Compound  Method  Shortest Ti-Si distance (adsorbate Ti, surface Si) [angstrom]  Nearest-neighbour distance from adsorbate Ti to surface Ti [angstrom]  Shortest Br-Ti distance (adsorbate Br, surface Ti) [angstrom]  Maximum Ti–Br bond distance in the adsorbate [angstrom]
TiBr2/TiSi(210) (Si termination, lattice parameters b < c < a)  rev-vdW-DF2  2.43  2.87  2.69  2.47